Computed values

formula, case, functional, remark, result
"Mn-doped InAs (F-43m, 5.6×10²⁰ cm⁻³, 3.12% of In sites substituted)", "periodic impurity array (q = 0), undoped r2SCAN+rVV10 latt. params., w/o SOC", r²SCAN, not checked against measurements, "doped-to-undoped band velocity ratio at the Fermi surface, corrected for supercell band folding 0.96; retained spectral weight (unfolded band, Fermi surface) 83 %; Mn contribution to the band at the Fermi level 7.4 %; Fermi-surface band character from the original atom on the dopant site, before substitution 0.8 %"
InGaZnO4 (R3m) with S on 1.56% of the O sites (7.7×10²⁰ cm⁻³), "crystal with Ga and Zn in separate layers, periodic array of neutral dopants, site beside 1 Ga and 3 Zn, at the undoped r2SCAN lattice, site symmetry 3m, no spin-orbit coupling", r²SCAN, "not checked against measurements; another form is close in energy, and other methods may prefer it", "CB group velocity divided by that of the pristine host, corrected for supercell folding and taken at the level one electron per impurity atom would reach 1.01; unfolded CB spectral weight at E_F assuming 1 e⁻ per dopant 98 %; S character of the conduction band at the Fermi level corresponding to one electron per dopant 1.1 %; fraction of the conduction band on the replaced host atom prior to doping, at the filling level for one electron per dopant 0.7 %"
"AlP:Zn (F-43m, [Zn] = 1.5×10²¹ cm⁻³, 6.25% of the Al sublattice)", "periodic neutral impurities, r2SCAN lattice of the undoped host, spin-orbit coupling neglected", LAK on r²SCAN geometries, "not checked against measurements; the mass is rough, as the band is strongly mixed", "doped-to-undoped band velocity ratio at the Fermi surface, corrected for supercell band folding 0.99"
"P-doped CdTe (F-43m, 4.5×10²⁰ cm⁻³, 3.12% of Te sites substituted)", "periodic impurity array (q = 0), undoped r2SCAN+rVV10 latt. params., w/o SOC", LAK on r²SCAN geometries, not checked against measurements, "doped-to-undoped band velocity ratio at the Fermi surface, corrected for supercell band folding 0.98; retained spectral weight (unfolded band, Fermi surface) 95 %; P contribution to the band at the Fermi level 4.7 %; Fermi-surface band character from the original atom on the dopant site, before substitution 2.6 %"
β-Ga2O3:Re (C2/m) with [Re] = 1.6×10²¹ cm⁻³ (4.17% of the Ga sites), "dopants: neutral and periodic, site neighbors: 6 O, lattice: undoped r2SCAN, site symmetry: m, SOC: off", HSE06 on r²SCAN geometries, not checked against measurements, "CB group velocity divided by that of the pristine host, corrected for supercell folding and taken at the level one electron per impurity atom would reach 0.98; unfolded CB spectral weight at E_F assuming 1 e⁻ per dopant 97 %; Re character of the conduction band at the Fermi level corresponding to one electron per dopant 0.9 %; fraction of the conduction band on the replaced host atom prior to doping, at the filling level for one electron per dopant 2.1 %"
"GaP:Se (F-43m, [Se] = 1.5×10²¹ cm⁻³, 6.25% of the P sublattice)", "periodic neutral impurities, r2SCAN lattice of the undoped host, spin-orbit coupling neglected", TASK on r²SCAN geometries, not checked against measurements, "doped-to-undoped band velocity ratio at the Fermi surface, corrected for supercell band folding 1.01; retained spectral weight (unfolded band, Fermi surface) 91 %; Se contribution to the band at the Fermi level 4.1 %; Fermi-surface band character from the original atom on the dopant site, before substitution 2.5 %"
"C-doped BAs (F-43m, 5.7×10²⁰ cm⁻³, 1.56% of As sites substituted)", "periodic neutral impurities, r2SCAN lattice of the undoped host, spin-orbit coupling neglected", TASK on r²SCAN geometries, not checked against measurements, "doped-to-undoped band velocity ratio at the Fermi surface, corrected for supercell band folding 0.99; retained spectral weight (unfolded band, Fermi surface) 98 %; C contribution to the band at the Fermi level 1.1 %; Fermi-surface band character from the original atom on the dopant site, before substitution 0.9 %"
"Si-substituted anatase TiO2 (I41/amd) ([Si] = 9.1×10²⁰ cm⁻³, 3.12% of Ti sites)", "periodic neutral impurities, r2SCAN lattice of the undoped host, spin-orbit coupling neglected", r²SCAN, not checked against measurements, "CB group velocity divided by that of the pristine host, corrected for supercell folding and taken at the level one electron per impurity atom would reach 0.96; unfolded CB spectral weight at E_F assuming 1 e⁻ per dopant 92 %; Si character of the conduction band at the Fermi level corresponding to one electron per dopant 0.0 %; fraction of the conduction band on the replaced host atom prior to doping, at the filling level for one electron per dopant 3.0 %"
"Te-doped AlP (F-43m, 7.6×10²⁰ cm⁻³, 3.12% of P sites substituted)", "periodic neutral impurities, r2SCAN lattice of the undoped host, spin-orbit coupling neglected", HSE06 on r²SCAN geometries, not checked against measurements, "doped-to-undoped band velocity ratio at the Fermi surface, corrected for supercell band folding 1.04; retained spectral weight (unfolded band, Fermi surface) 87 %; Te contribution to the band at the Fermi level 3.1 %; Fermi-surface band character from the original atom on the dopant site, before substitution 1.4 %"
bulk AlN (P63mc) in which tin occupies 6.25% of the aluminum positions (impurity density 3.0×10²¹ cm⁻³), "periodic neutral impurities, r2SCAN lattice of the undoped host, spin-orbit coupling neglected", TASK on r²SCAN geometries, not checked against measurements; its carriers are neither clearly free nor bound, "CB group velocity divided by that of the pristine host, corrected for supercell folding and taken at the level one electron per impurity atom would reach 0.99; unfolded CB spectral weight at E_F assuming 1 e⁻ per dopant 61 %; Sn character of the conduction band at the Fermi level corresponding to one electron per dopant 38 %; fraction of the conduction band on the replaced host atom prior to doping, at the filling level for one electron per dopant 5.7 %"
InAlP2 (P-4m2) with Si on 6.25% of the Al sites (6.8×10²⁰ cm⁻³), "ordered alloy, periodic array of neutral dopants, at the undoped r2SCAN lattice, no spin-orbit coupling", r²SCAN, not checked against measurements, "doped-to-undoped band velocity ratio at the Fermi surface, corrected for supercell band folding 0.90; retained spectral weight (unfolded band, Fermi surface) 83 %; Si contribution to the band at the Fermi level 6.6 %; Fermi-surface band character from the original atom on the dopant site, before substitution 1.2 %"
"B-doped InP (F-43m, 6.1×10²⁰ cm⁻³, 3.12% of In sites substituted)", "periodic impurity array (q = 0), undoped r2SCAN+rVV10 latt. params., w/o SOC", TASK on r²SCAN geometries, not checked against measurements, "CB group velocity divided by that of the pristine host, corrected for supercell folding and taken at the level one electron per impurity atom would reach 0.86; unfolded CB spectral weight at E_F assuming 1 e⁻ per dopant 87 %; B character of the conduction band at the Fermi level corresponding to one electron per dopant 2.9 %; fraction of the conduction band on the replaced host atom prior to doping, at the filling level for one electron per dopant 1.7 %"
"BAs:Sn (F-43m, [Sn] = 2.3×10²¹ cm⁻³, 6.25% of the B sublattice)", "periodic neutral impurities, r2SCAN lattice of the undoped host, spin-orbit coupling neglected", HSE06 on r²SCAN geometries, not checked against measurements, "doped-to-undoped band velocity ratio at the Fermi surface, corrected for supercell band folding 0.99; retained spectral weight (unfolded band, Fermi surface) 85 %; Sn contribution to the band at the Fermi level 10 %; Fermi-surface band character from the original atom on the dopant site, before substitution 2.8 %"
F-43m 3C-SiC with 1.56% Se occupancy of the C site (7.6×10²⁰ cm⁻³), "periodic neutral impurities, r2SCAN lattice of the undoped host, spin-orbit coupling neglected", LAK on r²SCAN geometries, "not checked against measurements; the mass is rough, as the band is strongly mixed", "doped-to-undoped band velocity ratio at the Fermi surface, corrected for supercell band folding 1.01"
AlN (P63mc) with O on 1.39% of the N sites (6.7×10²⁰ cm⁻³), "periodic array of neutral dopants, at the undoped r2SCAN lattice, no spin-orbit coupling", TASK on r²SCAN geometries, not checked against measurements, "doped-to-undoped band velocity ratio at the Fermi surface, corrected for supercell band folding 0.78; retained spectral weight (unfolded band, Fermi surface) 72 %; O contribution to the band at the Fermi level 5.1 %; Fermi-surface band character from the original atom on the dopant site, before substitution 0.8 %"
"Ga-doped InSb (F-43m, 4.5×10²⁰ cm⁻³, 3.12% of In sites substituted)", "periodic impurity array (q = 0), undoped r2SCAN+rVV10 latt. params., w/o SOC", r²SCAN, not checked against measurements, "CB group velocity divided by that of the pristine host, corrected for supercell folding and taken at the level one electron per impurity atom would reach 1; unfolded CB spectral weight at E_F assuming 1 e⁻ per dopant 99 %; Ga character of the conduction band at the Fermi level corresponding to one electron per dopant 2.7 %; fraction of the conduction band on the replaced host atom prior to doping, at the filling level for one electron per dopant 1.8 %"